Simulation summary

the Σ3 (44-5)/(-2-27)[1-10] asymmetric tilt grain boundary in bcc W was studied in RPBE (remark: not checked against measurements), where its interfacial work of separation equals 5.85 J/m².
the Σ13 (510)[001] symmetric tilt grain boundary in CsCl-type IrAl was studied in r²SCAN (remark: not checked against measurements; the work of separation may be too high; may not be converged), where its interfacial work of separation equals 3.94 J/m².
the Al/N/Al sandwich with fcc (111) leads and an N coverage of 8 atoms/nm² (written bottom/top, close-packed rows ∥, the two leads aligned with each other) was studied in r²SCAN (remark: this method missed its lab check; an idealized interface; the parted faces rebuild), where its work of separation for the easiest cleavage plane equals 1.56 J/m².
the Ir/O/Ir sandwich with fcc (111) leads and an O coverage of 15.6 atoms/nm² (bottom to top, close-packed rows parallel, leads twinned) was studied in r²SCAN (remark: this method missed its lab check; an idealized interface; the parted faces rebuild; a lower structure may exist), where its work of separation for the easiest cleavage plane equals 2.17 J/m².
Within RPBE, the Σ5 (670)/(92̄0)[001] asymmetric tilt boundary in an fcc Cu bicrystal (remark: not checked against measurements) is found to have an interfacial work of separation of 1.90 J/m².
the Σ59 (7-13)[11-2] symmetric tilt grain boundary in rock-salt MgO was studied in r²SCAN (remark: not checked against measurements), where its interfacial work of separation equals 1.76 J/m².
the Rh/O/Rh sandwich with fcc (001) leads and an O coverage of 3.5 atoms/nm² (bottom layer named first, in-plane close-packed directions parallel) was studied in GGA-PBEsol (remark: the same calculation in r2SCAN missed its lab check; an idealized interface), where its work of separation for the easiest cleavage plane equals 4.28 J/m².
Within r²SCAN, the (202̄3) symmetric tilt boundary about the [12̄10] axis in hexagonal close-packed Ru (remark: not checked against measurements) is found to have an interfacial work of separation of 4.91 J/m².
the Σ43 (761)[-111] symmetric tilt grain boundary in bcc Ta was studied in RPBE (remark: not checked against measurements; may depend on the cell's size), where its interfacial work of separation equals 3.81 J/m².
the (22-43)[1-100] symmetric tilt grain boundary in hcp Hf was studied in r²SCAN (remark: not checked against measurements), where its interfacial work of separation equals 3.41 J/m².
Within GGA-PBEsol, the Σ59 (3 3 10)[1-10] symmetric tilt grain boundary in bcc Mo (remark: not checked against measurements) is found to have an interfacial work of separation of 4.77 J/m².
Within RPBE, Sigma-3 (441)/(225)[11̄0] asymmetric tilt grain boundary in face-centered cubic Au (remark: not checked against measurements) is found to have an interfacial work of separation of 1.13 J/m².
Within GGA-PBEsol, the (107)[010] symmetric tilt boundary of C11b-WSi₂ (remark: not checked against measurements) is found to have an interfacial work of separation of 3.44 J/m².
the (101̄4) symmetric tilt boundary about the [12̄10] axis in hexagonal close-packed Zr was studied in RPBE (remark: not checked against measurements; the work of separation may be too high; may not be converged; may depend on the cell's size; the boundary is a wide layer), where its interfacial work of separation equals 2.64 J/m².
Within HSE, monoclinic HfO₂ with a (013) twin boundary (remark: not checked against measurements; a lower structure may exist; the work of separation may be too high; may not be converged; may depend on the cell's size) is found to have an interfacial work of separation of 2.00 J/m².
Within HSE, the Σ13 (320)[001] symmetric tilt grain boundary in rutile SnO2 (remark: not checked against measurements; may depend on the cell's size) is found to have an interfacial work of separation of 1.03 J/m².
the Σ17 (223)[11̄0] symmetric tilt grain boundary in CsCl-type RhAl was studied in GGA-PBEsol (remark: not checked against measurements), where its interfacial work of separation equals 3.36 J/m².
Within r²SCAN, the CsCl-type NiAl(110) / S (6.9 atoms/nm²) / CsCl-type NiAl(110) stack (bottom layer named first, in-plane close-packed directions parallel) (remark: this method missed its lab check; an idealized interface) is found to have a work of separation for the easiest cleavage plane of 1.09 J/m².
the (303̄2) symmetric tilt boundary about the [12̄10] axis in hexagonal close-packed Re was studied in r²SCAN (remark: not checked against measurements), where its interfacial work of separation equals 5.68 J/m².
the (10-12)[1-210] symmetric tilt grain boundary in hcp Ti was studied in GGA-PBEsol (remark: not checked against measurements), where its interfacial work of separation equals 4.10 J/m².
Within r²SCAN, the (20-21)[1-210] symmetric tilt grain boundary in AlB2-type TiB2 (remark: not checked against measurements; the cut leaves faces that lie above the crystal's plain ones) is found to have an interfacial work of separation of 5.92 J/m².
the Σ9 (221)[1-10] symmetric tilt grain boundary in rock-salt TaC was studied in GGA-PBEsol (remark: not checked against measurements), where its interfacial work of separation equals 5.48 J/m².
Within HSE, the Σ19 (532)[-111] symmetric tilt grain boundary in diamond-cubic Si (remark: not checked against measurements) is found to have an interfacial work of separation of 2.47 J/m².